Simulation summary

| Compound | Space group | Functional | EFG V$_{zz}$ (Rb) [×10²¹ V/m²] | Rb quadrupolar asymmetry parameter η$_{Q}$ | Magnitude of C$_{Q}$(Rb) [MHz] | Position of the highest-frequency peak in the rubidium NQR spectrum [MHz] | EFG V$_{zz}$ (Ag) [×10²¹ V/m²] | Ag quadrupolar asymmetry parameter η$_{Q}$ |
|---|---|---|---|---|---|---|---|---|
| trigonal Ag1 Cl6 Pd1 Rb1 | P312 | r2SCAN+rVV10 | -2.45 | 0.00 | 7.91 | 3.96 | 4.18 | 0.00 |